GGA-PBEsol gives a Co-on-Zn substitution in Hf₄ZnGaN₂ (space group P-6m2) (1 out of 4) a density of states within about 0.4 eV of the Fermi level of 0.417 states/eV per atom.
HSE gives a (100) slab of Cd₂HgTe₃ (space group Cmc2₁) (13.8 Å thick) an ionization energy of 5.61 eV.